According to r2SCAN+rVV10, CsLiCl₂ (P4/nmm) has a share of the other modes' expansion at 300 K that stiffening modes cancel, by r2SCAN of 4 %. At the r2SCAN meta-GGA level, Cs₂NbSbO₆ (P2₁/m) shows a share of the other modes' expansion at 300 K that stiffening modes cancel, by r2SCAN of 0.0 %.